DFT results

According to HSE06 hybrid DFT, a neutral Mg vacancy (site 2 of 2) in Mg4Ta3MnN8 (R-3m) (32-atom cell) has an electronic DOS in a window of about ±0.4 eV centered on the Fermi energy of 0.064 states/eV per atom, a near-E_F spin polarization of 60.36 %, a net spin magnetic moment per cell of 9.905 μB and a maximum spin magnetic moment on a single atom of 4.203 μB.

According to HSE06 hybrid DFT, the Cd₄Se₃Te (11-20) surface (R3m) (film 8.7 angstroms in thickness) has a surface formation energy of 0.26 J/m2.

According to r2SCAN meta-GGA, Sb substituting for Sn (site 2 of 3) in SnGeTe2 (C2) (1 in 9) has a calculated maximum gap around the Fermi energy of 0.232 eV and a calculated HOMO-LUMO gap of 0.000 eV.

At the DFT-LDA level, Ge substituting for In (site 3 of 4) in In4TeS3 (Pm) (6.25% Ge) (remark: doubtful: the moment doesn't fit the electron count, so bands are partly filled on this k-mesh) shows a net spin magnetic moment per cell of 0.677 μB and a maximum spin magnetic moment on a single atom of 0.077 μB.

According to HSE06 hybrid DFT, Ge₂SbS₃ (P-1) has an electronic DOS in a window of about ±0.4 eV centered on the Fermi energy of 0.162 states/eV per atom.

According to r2SCAN meta-GGA, a neutral vacant Al site (VAl) (site 1 of 6) in BaCa₃Al₈ (Cm) (36-site supercell, all Δμ = 0 relative to the elemental phases) has a formation energy of 0.88 eV.

At the LDA+U level, CaV₃O₈ (C2/m) shows a maximum spin magnetic moment on a single atom of 0.940 μB.

At the HSE06 hybrid DFT level, Nb3WMo2 (Cmmm) (remark: doubtful: it includes the strain energy of another functional's geometry) shows an E_f of -0.09 eV atom⁻¹.